formula  symmetry  method  result
CaMg2F6  C2/m  DFT (r2SCAN)  dimensionless Fröhlich coupling strength for electrons 4.38; polaron binding energy E_pol (electron) 253 meV; electron polaron effective mass 1.7 m_0; mean polar LO phonon energy 54 meV
LaV(PO4)2  C2  r²SCAN+U  specific heat at constant volume at 298 K 0.519 J g⁻¹ K⁻¹